DFT results

According to B2GP-PLYP-D3(BJ)//ωB97X-D3(BJ), gaseous CHI (name: iodomethylene) (remark: not checked against measurements) has an anion vertical detachment energy of 1.87 eV.
According to PBE0-D3(BJ)//ωB97X-D3(BJ), the reaction SiH3N(CH3)2(g) + SiH2Cl2(g) → SiH3SiHCl2(g) + HN(CH3)2(g) (remark: not checked against measurements) has an activation enthalpy at 298 K (from separated reactants, singlet path) of 120.5 kJ/mol.
According to r2SCAN+rVV10, a single Mo atom adsorbed on Si(111) with a monolayer of F (one atop each top-layer Si atom) (remark: this method missed its lab check on barriers; the adatom is metastable, as it's lower once it enters or rearranges the surface; it may sink or react before it hops; functionals disagree on its spin; an idealized termination) has a hopping diffusion barrier in the easiest direction of 1.201 eV.
At the HSE06 level, a vacancy of Ga next to interstitial H in wurtzite GaN (P63mc) (charge +1, spin 3/2, about Cs symmetry, nucleus: H with 1 N at 1.02 Å, part of the defect, 2.7 Å from the atom with the most spin) (remark: a state with opposed spins is lower; the ground state is unsure) shows a principal ¹H hyperfine value (smallest in size) of -1.55 MHz, a principal ¹H hyperfine value (middle in size) of -1.59 MHz and a principal ¹H hyperfine value (largest in size) of 3.36 MHz.
At the scalar-relativistic CCSD(T) level, a neutral Ne atom interacting with a neutral Nb atom in vacuum (vs. E_cm, classical scattering on the repulsive part of V(r), lowest state found) (remark: not checked against measurements) shows a momentum-transfer cross section (at 100 eV) of 3.09 Å², a momentum-transfer cross section (at 300 eV) of 1.77 Å², a momentum-transfer cross section (at 1000 eV) of 0.900 Å² and a momentum-transfer cross section (at 3000 eV) of 0.413 Å².
According to transition-state theory on optB88-vdW//r2SCAN+rVV10, tetrakis(ethylmethylamido)hafnium adsorbed on a full inhibitor layer of trimethoxy(propyl)silane (bound by Si(nPr)(OMe)3 + H* → SiC5H13O2* + CH4O; 2.8 per nm²), less one molecule per cell, on amorphous SiO2 with 4.1 OH/nm² (1.45 nm² surface unit cell, gas-phase pressure of 10 Pa) (remark: not checked against measurements; crowded by its periodic images; one patch of a glass that a learned potential made; the slab has a lower form; with estimated vibrations) has a log10 of the equilibrium fractional coverage by the intact molecule, ignoring reactions (250 °C) of -1.7.
According to a collision-limit estimate on ωB97M-V//PBE0-D3(BJ), the gas-phase reaction Ru(dmamp)2 → Ru(dmamp) + dmamp (dmamp: 1-dimethylamino-2-methyl-2-propoxo) (remark: not checked against measurements; a ground state's spin is unsure) has a log10 of an upper bound on the high-pressure rate constant in s⁻¹ (200 °C) of -34.0, a log10 of an upper bound on the high-pressure rate constant in s⁻¹ (300 °C) of -24.2 and a log10 of an upper bound on the high-pressure rate constant in s⁻¹ (400 °C) of -17.4.
At the DD-PBE0 on r2SCAN geometries level, an extra copper atom in a borosilicate glass with four B to 15 Si atoms (midgap Fermi level) (remark: not checked against measurements; the glass is a bond-switching model) shows a most stable charge state of 1 e.
According to ωB97M-V//ωB97X-D3(BJ), the gas-phase dissociative ionization e⁻ + MeNO2 → CH2NO2⁺ (rearranged) + H + 2 e⁻ (parent molecule: nitromethane) has a thermochemical threshold energy at 0 K of 13.46 eV.
At the PBEsol level, Pca2₁ HfO2 with Al on 3.12% and Nb on 3.12% of the cation sites (fully relaxed Hf30AlNbO64 supercell, one special quasi-random structure) (remark: not checked against measurements) shows a lattice constant a of 5.227 Å, a lattice constant b of 5.001 Å and a lattice constant c of 5.031 Å.
According to transition-state theory on r2SCAN+rVV10, the reaction HfCp(NMe2)3 → Hf(C5H5)(NMe2)2* + NMe2* (HfCp(NMe2)3 = (cyclopentadienyl)tris(dimethylamido)hafnium) at a full inhibitor layer of CF3COOH (bound by CF3COOH → C2O2F3* + ½ H2; 6.1 per nm²) on bare (111) face of copper (1.48 nm² surface unit cell, gas-phase pressure of 10 Pa) (remark: not checked against measurements; a lower path may exist; from a constrained structure, not a true saddle; the adsorbed precursor is ionized, so this holds only at about one per cell; the final products' energy is unknown; the inhibitors move aside, over an unknown barrier; with estimated vibrations) has a log10 of the net rate per site in s⁻¹, ignoring competing reactions (150 °C) of -62.1, a log10 of the net rate per site in s⁻¹, ignoring competing reactions (250 °C) of -51.3 and a log10 of the net rate per site in s⁻¹, ignoring competing reactions (350 °C) of -43.9.
According to LAK + defect scattering theory, Rh_Al in AlRh (Pm-3m, #221) (remark: not checked against measurements; may not be converged with the cell's size) has a residual resistivity in the dilute limit of 20.4 μΩ cm per at.%.
At the rev-vdW-DF2 level, the band of the symmetric Si-H stretch of SiH3 bonded to Si (one mode per cell) at the reacting site after the step SiH4(g) → SiH3* + H* (at the two atoms of one dimer (bare Si and bare Si)) on clean Si0.75Ge0.25(001)-2×1 (simulation cell of 2.4 nm²) (remark: the product may have lower forms) shows a mean length of the stretching bonds of 1.499 Å.
According to r2SCAN+rVV10, the fluorinated wurtzite ZnO(0001) surface with 5.6 bridging F atoms per nm², following uptake of 7.4 HF molecules per nm² (cell area 1.08 nm²) (remark: a rebuilt layer, which a real surface needn't reach; the polar slab has an unscreened field) has a number of broken back bonds in the cell of 14.
According to ωB97M-V//PBE0-D3(BJ), the gas-phase reaction TeH(NCO) → Te + HNCO (remark: not checked against measurements; the products need a change of spin) has an activation enthalpy at 298 K (one step) of 170.0 kJ/mol, a Gibbs energy of activation at 298 K and 1 bar (one step) of 171 kJ/mol, a Gibbs energy of activation at 500 K and 1 bar (one step) of 171 kJ/mol and a Gibbs energy of activation at 700 K and 1 bar (one step) of 171 kJ/mol.
At the rev-vdW-DF2 level, Al(CH3)3Cl_ads + MoOCl2_ads → Al(CH3)2Cl_ads + MoO(CH3)Cl2_ads over Mo(110) (remark: this method missed its lab check; a pose with a barely broken bond is lower; close to its periodic image, so may depend on the cell's size; a lower path, on which other bonds change too, may exist; only an estimate, as no saddle converged) shows an activation barrier from the separately adsorbed reactants of 0.20 eV.
At the HSE06 level, an N dangling bond (backed by three Ga) with added H near the interface of SiO2 on the polar faces of Al0.25Ga0.75N (1.1 Å into the Al0.25Ga0.75N from interface 2, the N face, (000-1), of Al0.25Ga0.75N against SiO2) (remark: one site in one model; the defect moves or rebonds away from this site; a lower structure may be missing; not checked against measurements) shows a binding energy (positive if bound) relative to interstitial H 4.8 Å into the Al0.25Ga0.75N (Fermi level at the VBM of Al0.25Ga0.75N) of 0 eV.
At the r2SCAN+rVV10//rev-vdW-DF2 level, cyclo[C(CH2CH3)(SiH2)CHCHCHCH] on Ni-terminated δ-Ni2Si(100) (axes b < a < c) (remark: the same calculation in rev-vdW-DF2 missed its lab check) shows a formation energy (against CH4(g), SiH4(g) and H2(g)) of 4.79 eV.
According to rev-vdW-DF2, an ordered monolayer of the alkyne C20H38 (R-C≡CH → RCC* + ½ H2, R = octadecyl) on W(110) (clean surface) (surface density 4.04 molecules per nm², 2 in each cell) (remark: this kind of calculation missed its lab check; such tilts were far too large) has a mean tilt of the tails from the surface normal of 44.5 degrees.
According to ωB97M-V//PBE0-D3(BJ), the gas-phase reaction SiMeCl3 + NH3 → SiMeCl2(NH2) + HCl has a reaction enthalpy at 298 K of 25.9 kJ/mol, a Gibbs energy of reaction at 298 K and 1 bar of 22 kJ/mol, a Gibbs energy of reaction at 500 K and 1 bar of 19 kJ/mol and a Gibbs energy of reaction at 700 K and 1 bar of 15 kJ/mol.
According to PBE0-D3(BJ)//ωB97X-D3(BJ), the reaction GeH(NH2)(g) + e⁻ → Ge(NH2)(g) + H⁻(g) (remark: not checked against measurements) has a thermochemical threshold energy at 0 K of 2.24 eV.
At the transition-state theory on r2SCAN+rVV10 level, WF6 adsorbed on a full inhibitor layer of acetylacetone (enol) (bound by Hacac → C5H7O2* + ½ H2; 3.4 per nm²) on bare TiN(100) surface (1.78 nm² surface unit cell, gas-phase pressure of 10 Pa) (remark: not checked against measurements; each molecule is taken to wait as the bound ion; its electronic state is in doubt; the adsorbed precursor is ionized, so this holds only at about one per cell; with estimated vibrations) shows a log10 of the equilibrium fractional coverage by the intact molecule, ignoring reactions (400 °C) of -2.8.
At the LAK + Landauer transport level, Co on the Al site at the Σ5 (210)[001] symmetric tilt grain boundary of L1_2 Al3Sc (areal solute density 0.89 atoms/nm²) (remark: the same calculation in r2SCAN missed its lab check on pure metals' clean boundaries; may not be converged) shows a specific resistance added to the clean boundary's of 0.59 fΩ m², a specific resistance of 2.15 fΩ m², a mean electron reflection probability of 55.3 % and a Landauer conductance per area of 0.2568 ×10¹⁵ S/m².
According to r2SCAN+rVV10, a shorted capacitor of tetragonal (P4mm) KNbO3 (001) between Pd(001) electrodes (17 cation planes thick, ending in NbO2, fcc Pd strained to fit the film, abrupt single-domain model, planes counted from the interface that the polarization points away from) (remark: not checked against measurements) has a density of states at the Fermi level in cation plane 1 of 0.11 per eV per cation, a density of states at the Fermi level in cation plane 2 of 0.0054 per eV per cation, a density of states at the Fermi level in cation plane 3 of 0.016 per eV per cation, a density of states at the Fermi level in cation plane 4 of 0.00026 per eV per cation, a density of states at the Fermi level in cation plane 5 of 0.011 per eV per cation and a density of states at the Fermi level in cation plane 6 of 0.00034 per eV per cation.
According to r2SCAN with half a core hole, an O atom (of a hydroxyl; neighbours Ga at 2.02 Å (which has 5 O), Zn at 2.07 Å (4 O), In at 2.48 Å (6 O); H at 0.979 Å; 0.98 Å from the defect) at interstitial H (charge +1; as a hydroxyl; nearest metals Ga at 2.5 Å, Zn at 2.6 Å, In at 2.8 Å, In at 2.8 Å and In at 3.0 Å) in a-In–Ga–Zn–O with cation ratio In:Ga:Zn = 2:2:1 (broadened by 1 eV, energy scale aligned to the experimental peak of ZnO) (remark: not checked against measurements; a learned potential made the glass) has a peak cross-section of the O K-edge absorption (the only peak) of 1.25 Mb.
According to harmonic transition-state theory on RPBE//rev-vdW-DF2, SiBrCl2(a) → SiBrCl(a) + Cl(a) on the Si-terminated (112) face of the tetragonal polymorph of MoSi2 (remark: the saddle is mainly another motion than the bond's breaking) has a log10 of the forward rate constant in s⁻¹ (200 °C) of 6.5, a log10 of the forward rate constant in s⁻¹ (300 °C) of 7.4, a log10 of the forward rate constant in s⁻¹ (400 °C) of 8.1 and a log10 of the backward rate constant in s⁻¹ (300 °C, per site at unit coverages) of 5.9.
At the r2SCAN level, Al (Fm-3m) (in shear on (111) along [11-2], other stresses relaxed) (remark: past the first instability in r2SCAN) shows a strain energy (at 17.5% shear strain) of 46.2 meV/atom, a strain energy (at 19% shear strain) of 52.2 meV/atom, a strain energy (at 21% shear strain) of 60.3 meV/atom and a strain energy (at 24.5% shear strain) of 73.7 meV/atom.
At the r2SCAN level, an In atom (bonded to 6 O; 3.59 Å from the defect) at an O vacancy holding one H (charge -1; as H on metal; the missing O was bonded to 3 In and 1 Ga; nearest metals Zn at 1.4 Å, In at 1.8 Å, In at 2.3 Å, Ga at 3.0 Å and Ga at 3.5 Å) in low-density amorphous structure of InGaZnO4 at 5.53 grams per cubic centimetre (remark: such values missed their lab check, which had only other elements; a learned potential made the glass; metals trap two of the electrons, and in HSE06 such forms are almost never as stable as charge +1; includes a lasting rearrangement of the glass) shows a quadrupole coupling C_Q of ¹¹⁵In of -123 MHz and a field-gradient asymmetry η of 0.26.
According to PBEsol on r2SCAN+rVV10 geometries, Y_Hf–V_O complex at the 180° (110) domain wall in orthorhombic Pca2_1 HfO2 (with the tetragonal pattern reversed and the polar layers in register, charge +1, defect at (0, 0, 0) and (0.25, -0.25, 0.25) of the non-polar parent's cell, 3-fold O site, one defect per 73 Å² of wall, wall moving with oxygen crossing the cation plane) (remark: not checked against measurements; depends on the cell's width) has a barrier for the same area of wall without the defect of 0.276 eV.
According to ωB97M-V//r2SCAN+rVV10, an inhibitor layer of pyridine (bound by pyridine → pyridine*) on amorphous HfO2 with 6.7 OH/nm² (supercell area of 1.19 nm²) (remark: r2SCAN+rVV10 missed its lab check on layers' densities and losses; one patch of a glass that a learned potential made; this layer may not form) has a reaction energy per added molecule (from 0 to 0.8 per nm²) of -1.47 eV.
According to ωB97X-D3(BJ), the gas-phase abstraction Pt(CH3)2(cod) + Cl → Pt(CH2)(CH3)(cod) + HCl (cod: 1,5-cyclooctadiene) has a Hirshfeld charge on the Pt in the first product of 0.35 e, a Cl-H distance (new bond in the second product) of 1.28 Å, a Cl-H Mayer bond order (new bond in the second product) of 0.99 and a Hirshfeld charge on the Cl in the second product of -0.13 e.
At the HSE06 (partly with r2SCAN force constants) + T-matrix and Boltzmann transport level, Bi_Si in 3C-SiC (F-43m, #216) (defect charge +1, concentration 1e20 cm⁻³, carrier-phonon scattering not included) (remark: the same calculation in r2SCAN missed its lab check on dopants that give free carriers; from a small supercell, whose images affect the defect strongly) shows a mean phonon-defect scattering rate from the mass change alone (2 THz) of 4.7 ns⁻¹, a mean phonon-defect scattering rate from the mass change alone (3 THz) of 71 ns⁻¹, a mean phonon-defect scattering rate from the mass change alone (4 THz) of 890 ns⁻¹, a mean phonon-defect scattering rate from the mass change alone (6 THz) of 120 ns⁻¹, a mean phonon-defect scattering rate from the mass change alone (8 THz) of 64 ns⁻¹ and a mean phonon-defect scattering rate from the mass change alone (12 THz) of 64 ns⁻¹.